DFT results

At the PBE+D3(BJ) level, SnMgO2 (P4mm, #99) (at p = 1 GPa) shows a volume change of -4.436 %.
According to r2SCAN, Al2Nb3Hf3C4 (P3m1, #156) (at p = 6 GPa) has a volume change of -2.973 %.
According to PBE+D3(BJ), Cd2Sn3MgO6 (P4mm, #99) (at p = 3 GPa) has a volume change of -7.350 %.
At the PBEsol level, AuSbSSe (R3m, #160) (at p = 1 GPa) shows a volume change of -2.692 %.